* CeSi5 (Immm): r2SCAN meta-GGA colour CIELAB (L*) 83, colour CIELAB (a*) 1, colour CIELAB (b*) 4, colour CIELAB (C*) 4
* Ni3Al5 (C2/c): r2SCAN meta-GGA mean Bader charge (Ni) -2.61 e, mean Bader charge (Al) 1.56 e
* Ge2LaMgNi (No. 129): r2SCAN meta-GGA interband ε2 (3 eV) 12, interband ε2 (5 eV) 9.7
* AuMg4Pt3 (No. 166): r2SCAN meta-GGA interband ε2 (0.5 eV) 66, interband ε2 (0.75 eV) 32, interband ε2 (1 eV) 19, interband ε2 (1.25 eV) 11, interband ε2 (1.5 eV) 11, interband ε2 (2 eV) 16
* Ca12Cu5In (No. 71): r2SCAN meta-GGA volume 29 Å³/atom
* ilmenite-type TiSnO3 (R-3): r2SCAN + spin-orbit coupling valence spin splitting 0.00 meV, valence spin splitting coefficient α 0.00 eV Å, conduction spin splitting 0.00 meV, conduction spin splitting coefficient α 0.00 eV Å
* Na3TeO3F3 (R3): r2SCAN meta-GGA electron mass (in the ab plane) 0.77 m_e, electron mass (along c) 0.67 m_e
* ordered RhSn0.5Ge0.5 (No. 59): r2SCAN meta-GGA states at the Fermi level 0.29 per eV per atom
* FeN3PuSr (No. 11): r2SCAN meta-GGA energy above hull 38 meV/atom, cohesive energy 4.93 eV/atom, density 7.45 g/cm³, formation energy with spin-orbit coupling -0.952 eV/atom
* Nb6Al7 (R-3m): r2SCAN meta-GGA colour CIELAB (L*) 79, colour CIELAB (a*) 0.00, colour CIELAB (b*) 2, colour CIELAB (C*) 2
* C6H12MnN8O4 (P-1): r2SCAN+rVV10 mean Bader basin volume (Mn) 9.5 Å³, mean Bader basin volume (C) 9.0 Å³, mean Bader basin volume (O) 16.2 Å³, mean Bader basin volume (N) 13.0 Å³, mean Bader basin volume (H) 4.5 Å³
* LaO8Rh4 (No. 12): r2SCAN meta-GGA states at the Fermi level 0.16 per eV per atom
* LaN4Nb2 (No. 63): r2SCAN meta-GGA colour CIELAB (L*) 67, colour CIELAB (a*) 1, colour CIELAB (b*) 1, colour CIELAB (C*) 2
* HLaOSe (No. 11): r2SCAN meta-GGA nearest neighbours (O–H) 0.97 Å, nearest neighbours (La–O) 2.49 Å, nearest neighbours (H–Se) 3.00 Å
* HgMn3O7 (No. 148): r2SCAN+U shifted to the HSE06 gap onset of direct absorption at 1 per μm 3.07 eV, calculated onset above band gap 0.15 eV, onset of direct absorption at 10 per μm 3.70 eV, direct absorption at 589 nm 0.00 per μm, efficiency of an ideal solar cell 0.5 μm thick by direct absorption 4.2 %
* Ra3SeTe2 (No. 164): r2SCAN+rVV10 electron density of states mass 1.0 m_e, effective density of conduction states at 300 K 2.5e+19 per cm³, distance to the next conduction band 1.19 eV, hole mass 0.95 m_e, hole density of states mass 1.7 m_e, effective density of valence states at 300 K 5.4e+19 per cm³